DFT results

H interstitial in amorphous In-Ga-Zn-O (In:Ga:Zn = 10:1:1), 177-atom supercell, sample 1 by HSE06 (relaxed in HSE06) + transition-state theory with r2SCAN prefactors (remark: a learned potential made the glass; the activation energy is too high, to judge by measurements) => log10 D_0 (cm²/s), q = +1, 100–400 °C -0.7